{"formula": "rutile SnO2", "case": "Hg_Sn defect, charge -1, spin 1/2, about C2h symmetry, nucleus: Hg with 6 O at 2.14 to 2.31 Å, part of the defect and with the most spin", "xc": "HSE06 hybrid DFT", "remark": "the isotropic part lacks core polarization", "Hg-199 hyperfine principal value with the smallest modulus [MHz]": -1470, "¹⁹⁹Hg hyperfine tensor eigenvalue of intermediate absolute value [MHz]": -1528, "principal ¹⁹⁹Hg hyperfine coupling largest in magnitude [MHz]": -2003}